DFT results

When gaseous Al(NMe2)2⁻ (singlet, anion of: bis(dimethylamido)aluminium) is calculated with ωB97X-D3(BJ), the Hirshfeld charge on Al is -0.12 e and the Hirshfeld charge on each NMe2 ligand is -0.44 e.
When gaseous AlBr3(CO)⁻ (doublet, anion of: tribromo(carbonyl)aluminium) is calculated with ωB97X-D3(BJ), the Hirshfeld charge on Al is 0.30 e, the min. signed Hirshfeld charge on one Br atom is -0.32 e, the Hirshfeld charge of the most positive bromine atom is -0.30 e, the net Hirshfeld charge on coordinated CO is -0.37 e, the net Hirshfeld spin population at the Al site is 0.14 and the minimum stockholder (Hirshfeld) spin population at an individual Br atom is 0.01.
We ran ωB97X-D3(BJ) on gaseous AlMe2(CF3) (name: dimethyl(trifluoromethyl)aluminium) and found that its Hirshfeld charge on Al is 0.60 e, its Hirshfeld charge on each CH3 ligand is -0.16 e and its Hirshfeld partial charge of the trifluoromethyl (CF₃) ligand is -0.28 e.
When gaseous AlEtCl (name: chloro(ethyl)aluminium) is calculated with ωB97X-D3(BJ), the Hirshfeld charge on Al is 0.39 e, the net Hirshfeld charge on the Et ligand is -0.15 e, the Hirshfeld charge on Cl is -0.23 e, the net Hirshfeld spin population at the Al site is 0.76, the ethyl group Hirshfeld spin population is 0.17 and the net Hirshfeld spin population at the Cl site is 0.08.
When gaseous Al(iPr)Cl2 (name: dichloro(isopropyl)aluminium) is calculated with ωB97X-D3(BJ), the Hirshfeld charge on Al is 0.54 e, the net Hirshfeld charge on the isopropyl fragment is -0.12 e and the net charge on each Cl atom from Hirshfeld population analysis is -0.21 e.
When gaseous AlMe(NMe2) (name: (dimethylamido)(methyl)aluminium) is calculated with ωB97X-D3(BJ), the Hirshfeld charge on Al is 0.36 e, the Hirshfeld charge of the methyl ligand is -0.17 e, the net charge on the dimethylamino ligand from Hirshfeld population analysis is -0.19 e, the net Hirshfeld spin population at the Al site is 0.80, the Hirshfeld spin population of the methyl group is 0.12 and the Hirshfeld spin pop. on NMe2 is 0.08.
When gaseous AlMe(NMe3) (name: methyl(trimethylamine)aluminium) is calculated with ωB97X-D3(BJ), the Hirshfeld charge on Al is 0.03 e, the Hirshfeld charge of the methyl ligand is -0.27 e and the Hirshfeld charge on the trimethylamine ligand is 0.24 e.
We ran ωB97X-D3(BJ) on gaseous AlCl(NMe2)⁺ (singlet, cation of: chloro(dimethylamido)aluminium) and found that its Hirshfeld charge on Al is 0.94 e, its Hirshfeld charge on Cl is -0.02 e and its net charge on the dimethylamino ligand from Hirshfeld population analysis is 0.08 e.